r2SCAN+rVV10 run on F-covered Cu(110) at a coverage of 16.7 F atoms/nm², starting from the clean surface, surface area of 0.72 nm² per cell (remark: a rebuilt layer, which a real surface needn't reach; from a provisional projection) finished: ICOHP prior to modification, averaged over the intact Cu–Cu back bonds of a lifted surface Cu that ends up bound to 5 added F = -1.03 eV, post-modification mean ICOHP of intact back-bonds to Cu, for lifted surface Cu bonded to 5 added F = -0.03 eV